DFT results

When an N atom (bonded to 2 C and Hf, and to Al of the surface) of intact adsorbed Hf(NEtMe)4 on amorphous Al2O3 with 7.2 OH per nm² (coverage 0.45 per nm²) is calculated with PBEsol ΔSCF on r²SCAN+rVV10 geometries (remark: not checked against measurements; one small patch, and a learned potential made the glass; the surface is metastable, as it has a lower form; at best metastable, as a reacted form is lower), the N 1s core-electron binding energy (CEBE) relative to that of N with 2 C and one Hf as bonded neighbors in the free TEMAH molecule is 0.48 eV. We ran r²SCAN ΔSCF on HSE06 geometries on an N atom (bonded to 4 Ga at 1.91 to 2.00 Å; 2.3 Å from the defect's centre; 6.0 Å into the GaN from the interface at the N face (000-1) of GaN) at interstitial H (charge -1; 4.7 Å into the GaN from the interface at the N face (000-1) of GaN) in a stack of polar-oriented GaN with Si₃N₄ overlayers (remark: atoms' shifts narrowly missed their lab check; one small model of the interface) and found that its shift in the nitrogen 1s core-electron binding energy from its mean inside the pristine GaN is -0.58 eV. We ran PBEsol ΔSCF on r²SCAN+rVV10 geometries on an N atom (in C6H18N3Ti; bonded to 2 C and Ti, and to Si of the surface) of the adsorbed product of the step Ti(NMe2)4 → Ti(NMe2)3* + NMe2* on bare Si(100), with buckled dimers (p(2×2)) (coverage 0.85 per nm²) (remark: not checked against measurements; the product may have lower forms) and found that its N 1s core-level shift with respect to N bound to 2 C and Ti in gaseous Ti(NMe2)4 is 1.64 eV. We ran RPBE ΔSCF on r²SCAN+rVV10 geometries on an N atom (bonded to C and Mo, and to 2 Ru of the surface) of intact adsorbed Mo(NtBu)2(NMe2)2 on Ru(0001) surface with a 1/4 ML p(2×2) oxygen adlayer in hcp hollow sites (adsorbed at an areal density of 0.57/nm²) (remark: not checked against measurements) and found that its core-level N 1s binding-energy shift (relative to N bonded to C and Mo in gaseous Mo(NtBu)2(NMe2)2, after adding the adsorbate-free surface's work function) is 0.54 eV. When an N atom (in C12H30HfN3; bonded to 2 C and Hf) of the adsorbed product of the step O-H* + Hf(NEt2)4 → O-Hf(NEt2)3* + HNEt2 on OH-terminated m-HfO₂(1̄11) (terminal OH: 2.3 nm⁻², bridging OH: 2.3 nm⁻²) (adsorbed at an areal density of 0.76/nm²) is calculated with r²SCAN ΔSCF on r²SCAN+rVV10 geometries (remark: not checked against measurements; the product may have lower forms), the core-level N 1s binding-energy shift relative to N bonded to 2 C and Hf in gaseous Hf(NEt2)4 is -0.16 eV and the initial-state part of the N 1s shift (relative to N bonded to 2 C and Hf in gaseous Hf(NEt2)4) is 0.63 eV. We ran PBEsol ΔSCF on HSE06 geometries on an N atom (bonded to 3 Si at 1.66 to 1.80 Å; 2.6 Å from the defect's centre; 4.0 Å into the amorphous Si3N4 from the interface) at interstitial O (charge -2; 3.2 Å into the amorphous Si3N4 from the interface) in a stack of SiO₂ with an underlying Si₃N₄ layer (remark: atoms' shifts narrowly missed their lab check; one small model of the interface; not converged with the cell's size) and found that its N 1s core-electron binding energy shift (ΔCEBE), zeroed at the interior average of the amorphous Si₃N₄ film without the defect is -1.25 eV, its ΔE_init(N 1s) relative to the mean binding energy inside defect-free a-Si₃N₄ is -1.29 eV and its final-state contribution to the N 1s core-level shift relative to the mean line inside defect-free amorphous Si₃N₄ is 0.04 eV. We ran PBEsol ΔSCF on r²SCAN+rVV10 geometries on an N atom (in Cl5H5HfN3Si2; bonded to H, Si and Hf) of the adsorbed product of the step Hf-N-H* + Si2Cl6 → Hf-N-Si(SiCl3)Cl2* + HCl (earlier: HfCl4 binds at N-H and loses Cl as HCl, then NH3 replaces the grafted group's Cl with NH2, releasing HCl (three times); SiCl3 = trichlorosilyl) on β-Si3N4(0001) with 6.0 NH2 and 6.0 NH per nm² (coverage 0.67 per nm²) (remark: not checked against measurements; the product may have lower forms) and found that its N 1s BE shift from N with 3 bonded H neighbors in NH₃ vapor is -5.21 eV. We ran PBEsol ΔSCF on r²SCAN+rVV10 geometries on an N atom (in C4H12N2Zr; bonded to 2 C and Zr; one of 2 alike) of the adsorbed product of the step O-H* + O-Zr(NMe2)3* → (O)2Zr(NMe2)2* + HNMe2 (earlier: Zr(NMe2)4 binds at O-H and loses NMe2 as HNMe2) on (0001)-oriented hexagonal La₂O₃ with a hydroxylated surface carrying 10.0 OH sites per nm² (adsorbed at an areal density of 0.83/nm²) (remark: not checked against measurements; one of several forms of this termination; the surface is metastable, as it has a lower form; the product may have lower forms; a little less sure, as it converged slowly) and found that its N 1s binding energy shift with respect to N bound to 2 C and one Zr in gas-phase TDMAZr is -1.98 eV. We ran r²SCAN ΔSCF on r²SCAN+rVV10 geometries on an N atom (in C8H24N4O3Ta; bonded to 2 C and Ta; accepting an H bond from O; N-C 1.46 Å, N-Ta 1.99 Å) of the adsorbed product of the step O-Ta(NMe2)4* + O3 → O-Ta(NMe2)3(NMeCH2-OOOH)* (earlier: Ta(NMe2)5 binds at O-H and loses NMe2 as HNMe2) on α-cristobalite SiO₂(101) surface with 4.9 single silanol groups per nm² (adsorbed at an areal density of 0.61/nm²) (remark: not checked against measurements; the product may have lower forms) and found that its shift of the N 1s binding energy relative to N bonded to 2 C and Ta in gaseous Ta(NMe2)5, mean over 5 alike atoms is 1.21 eV, its ΔE_IS(N 1s) relative to N bonded to 2 C and Ta in gaseous Ta(NMe2)5, averaged over 5 such atoms is 1.80 eV and its ΔE_FS, final-state part of the N 1s CLS referenced to N bound to 2 C and Ta in gaseous Ta(N(CH3)2)5, mean of 5 such atoms is -0.59 eV. When an N atom (bonded to 2 Si at 1.68 to 1.71 Å and 1 Ga at 1.91 Å; 2.7 Å from the defect's centre; 1.1 Å into the amorphous Si3N4 from the interface at the metal face (0001) of Al0.25Ga0.75N) at an N dangling bond (backed by two Si and one Al) (charge -1; 1.1 Å into the amorphous Si3N4 from the interface at the metal face (0001) of Al0.25Ga0.75N) in a stack of polar-oriented Al₀.₂₅Ga₀.₇₅N with Si₃N₄ overlayers is calculated with HSE06 ΔSCF (remark: atoms' shifts narrowly missed their lab check; one small model of the interface; includes this model's interface dipole), the shift in the nitrogen 1s core-electron binding energy from its mean inside the pristine Al₀.₂₅Ga₀.₇₅N is -1.19 eV. We ran PBEsol ΔSCF on HSE06 geometries on an N atom (bonded to 3 Ga at 1.94 to 1.95 Å and 1 Ge at 2.02 Å; bonded to the added Ge; 1.6 Å into the GaN from the interface at the Ga face (0001) of GaN) at a Ga dangling bond (backed by three N) with Ge in place of the Ga (charge 0; 0.6 Å into the GaN from the interface at the Ga face (0001) of GaN) in a stack of Al₂SiO₅ film on the GaN(0001) substrate (remark: atoms' shifts narrowly missed their lab check; one small model of the interface) and found that its XPS binding-energy shift of N 1s from the same atom's defect-free value is -0.05 eV, its initial-state part of the defect-induced N 1s BE shift (same atom, with vs. without the defect) is 0.10 eV and its final-state relaxation contribution to the N 1s BE shift vs. the same atom with no defect is -0.15 eV. When the lithium–scandium complex (Li_Ga–Sc_Ga) in hexagonal GaN (charge -2, atom: N with 2 Ga at 1.87 Å, 1 Sc at 1.98 Å and 1 Li at 2.04 Å, 2.0 Å from the defect) is calculated with HSE06 ΔSCF on r²SCAN geometries (remark: such values missed their lab check), the N 1s core-electron binding energy shift (ΔCEBE) relative to the pristine lattice is -2.22 eV.